Computed values

With PBEsol on HSE06 geometries, we obtain for the Zn–Zn complex (Zn_Ga–Zn_Ga) in wurtzite gallium nitride (charge 0, spin 1, about Cs symmetry, nucleus: Ga with 4 N at 1.92 to 1.95 Å, 3.7 Å from the atom with the most spin, mean of 2 alike) (remark: probably depends on the cell's size; the isotropic part lacks core polarization) an isotropic hyperfine parameter a(⁶⁹Ga) of -16.6 MHz and a ⁶⁹Ga anisotropic hyperfine parameter b (A∥ = a + 2b) of 0.55 MHz.